Calculated properties

When Ag replacing Zn in IGZO (R3m, no. 160) (ordered structure, charge state +1, phonon-carrier scattering neglected, defect concentration 1×10²⁰ cm⁻³, directionally averaged) is calculated with PBEsol (partly with r2SCAN force constants) + T-matrix and Boltzmann transport (remark: the same calculation in r2SCAN missed its lab check on dopants that give free carriers; the defect's scattering is probably a little low; the real, disordered material conducts heat much less well), the phonon thermal conductivity at 300 K with defect-induced force-constant changes but no mass difference is 18.6 W/mK.

When Re on C's site in 4H-SiC (P63mc) (4H polytype, quasi-cubic (k) C site, charge +3, Re relaxed off the site, no free-carrier scattering, 1e20 defects/cm³, averaged over directions) is calculated with r2SCAN + T-matrix and Boltzmann transport (remark: this method missed its lab check on dopants that give free carriers; the defect's scattering is probably a little low), the phonon thermal conductivity at 300 K with defect-induced force-constant changes but no mass difference is 214 W/mK.